Simulation summary

orthorhombic LiFeSnO<sub>4</sub> (space group Pmc2<sub>1</sub>, no. 26)
functional: r2SCAN+U
heat of formation: -1.9 eV per atom

Mg2NiCo2O5 (space group P-1)
functional: r2SCAN+U
heat of formation: -2.0 eV per atom

YPt3B (space group P4mm)
functional: r2SCAN
heat of formation: -1.0 eV per atom

orthorhombic CsFeO<sub>2</sub> (space group Ima2, no. 46)
functional: HSE06
heat of formation: -1.7 eV per atom

Mn2P (space group P-62m)
functional: PBEsol
heat of formation: -0.5 eV per atom

rhombohedral neptunyl difluoride (space group R-3m, no. 166)
functional: r2SCAN+rVV10
heat of formation: -3.2 eV per atom

monoclinic RaNi<sub>2</sub>Sb<sub>2</sub> (space group C2/m, no. 12)
functional: r2SCAN+rVV10
heat of formation: -0.5 eV per atom

monoclinic KBa<sub>3</sub>MgSb<sub>3</sub> (space group Pm, no. 6)
functional: HSE06
heat of formation: -1.0 eV per atom

cubic NbNi<sub>4</sub>Sb (space group F-43m, no. 216)
functional: PBE
heat of formation: -0.1 eV per atom

monoclinic lead sulphate (space group C2/m, no. 12)
functional: PBE
heat of formation: -1.4 eV per atom
experiment: PbSO4 (anglesite, Pnma): formation enthalpy -919.94 kJ/mol, or -1.5891 eV/atom (298 K)

tetragonal CuAl<sub>3</sub>As<sub>2</sub>Se<sub>2</sub> (space group P-4m2, no. 115)
functional: r2SCAN
heat of formation: -0.7 eV per atom

Sr2CrVO6 (space group Fm-3m)
functional: HSE06
heat of formation: -2.7 eV per atom

hexagonal LiMoON (space group P6<sub>3</sub>mc, no. 186)
functional: PBE
heat of formation: -1.4 eV per atom

tetragonal Tm<sub>3</sub>Sc<sub>4</sub>S<sub>8</sub> (space group P4/mmm, no. 123)
functional: PBE
heat of formation: -1.9 eV per atom

orthorhombic TlCu<sub>2</sub>O<sub>2</sub> (space group Imma, no. 74)
functional: HSE06+D3
heat of formation: -0.5 eV per atom

orthorhombic LiAlPoTe (space group I2<sub>1</sub>2<sub>1</sub>2<sub>1</sub>, no. 24)
functional: HSEsol
heat of formation: -0.7 eV per atom

triclinic SrCuSi<sub>2</sub>O<sub>6</sub> (space group P-1, no. 2)
functional: r2SCAN
heat of formation: -2.6 eV per atom

orthorhombic Li<sub>3</sub>Mn<sub>2</sub>(PO<sub>4</sub>)<sub>3</sub> (space group Pna2<sub>1</sub>, no. 33)
functional: r2SCAN+U
heat of formation: -2.4 eV per atom

monoclinic CuFe<sub>3</sub>O<sub>6</sub> (space group C2, no. 5)
functional: r2SCAN
heat of formation: -1.4 eV per atom

PBr5 (space group P-43m)
functional: r2SCAN+D4
heat of formation: -0.4 eV per atom
experiment: PBr5 (Pbcm): formation enthalpy -64.5 kcal/mol (relative to white phosphorus)

DyMoB4 (space group Pbam)
functional: r2SCAN
heat of formation: -0.7 eV per atom

monoclinic Mn<sub>4</sub>FeSb<sub>5</sub> (space group C2/m, no. 12)
functional: r2SCAN
heat of formation: -0.2 eV per atom

tetragonal UMnSi<sub>3</sub> (space group I4mm, no. 107)
functional: r2SCAN
heat of formation: -0.3 eV per atom

μ-Ta<sub>7</sub>Ni<sub>6</sub>
functional: PBE
heat of formation: -0.3 eV per atom